Q: What does PET-OMat-S+D3(BJ) (machine-learned potential) give for a nanosheet of anhydrous magnesium chloride (two layers, parallel, Cl over Mg)?
A: The binding energy of the two layers is 0.194 J/m².

Task: estimate the SevenNet-l3i5+D3(BJ) (machine-learned potential) result for a nanosheet of ordered In0.5Ga0.5Te (two layers, turned 180°, Te over In).
Answer: binding energy of the two layers 0.266 J/m²

Q: What does PBE+D3(BJ) give for a nanosheet of MoSSe (two layers, parallel, S over Mo)?
A: The binding energy of the two layers is 0.535 J/m².

Q: What does r2SCAN+D3(BJ) give for a nanosheet of Sb2Se2Te (two layers, turned 180°, Se over Se)?
A: The binding energy of the two layers is 0.184 J/m².